Computed values

RuMnCaSi2 (space group I-4m2, tetragonal), (100) slab, 4.0-Å-thick slab by HISS → electronic DOS in a window of about ±0.2 eV centered on the Fermi energy 0.386 states/eV per atom, spin polarisation near the Fermi level 26.35 %, maximum local spin moment 4.304 Bohr magnetons
MgRuAs (space group P-62m), (10-10) surface, 17.3 Å film by rMS-RPBEl → electronic DOS in a window of about ±0.2 eV centered on the Fermi energy 0.524 states/eV per atom
BaAu5 (space group P6/mmm), (10-10) surface, 4.0 Å film by r2SCAN (remark: doubtful) → electronic DOS in a window of about ±0.2 eV centered on the Fermi energy 0.354 states/eV per atom
Ca6O5F (space group C2/m, monoclinic), (010) slab, 5.1-Å-thick slab by HSE06 → electronic DOS in a window of about ±0.2 eV centered on the Fermi energy 0.241 states/eV per atom